Calculated properties

single Ag atom adsorbed on Ti(0001) at a biaxial strain of −1.5% by DFT (PBEsol) (remark: the program warned about an electronic state) → d<sub>TS</sub>(ad–Ti), shortest, lowest-barrier hop 2.67 Å, height above the topmost atom of the clean surface at the saddle point of the lowest-barrier hop 2.05 Å, magnitude of the Hirshfeld atomic spin population N↑ − N↓ of the adatom at the easiest hop's saddle point 0.02 μB